Calculated properties

compound & symmetry & case & method & result \\
\hline
NaCaLuH6 & P-6 & -0.5% biaxial strain in the (0001) plane & PET-OMat-S (machine-learned potential) & volume 10.8 Å³ per atom \\
NaBaTa2O6 & P4/mmm & - & PBEsol & resistivity at 300 K 12.5 μΩ cm \\